Calculated properties

OH-terminated amorphous HfO2 (6.7 OH nm⁻²), reaction OH* + imidazole → N2C3H3* + H2O, 1.19 nm² surface unit cell by r²SCAN+rVV10 (remark: this method missed its lab check on barriers; one patch of a glass that a learned potential made) → energy barrier with respect to the adsorbed state 0.63 eV, TS energy relative to separated reactants -0.89 eV
GaAl7N8 (Cm), Hf on Al's site, an ordered alloy, on the 4b site with 4 N neighbours at a mean 1.89 Å by r²SCAN with HSE06 band edges + a polaron self-interaction correction (remark: this method missed its lab check on levels) → zero-phonon line for hole capture in charge state 0 4.51 eV, lattice reorganization energy λ (h⁺ capture, initial q = 0) 0.99 eV, average phonon energy for hole capture in charge state 0 73 meV, S (Huang–Rhys, lower bound) for h⁺ capture at q = 0 13.5, classical activation barrier to radiationless hole capture at a centre of charge 0 3.14 eV, luminescence band width at room temperature for capture of a hole by the defect with charge 0 0.67 eV